Within PBE, SrCaHf2O6 in P4/mmm (at 6 GPa) is found to have a ΔV/V_0 of -3.321 %.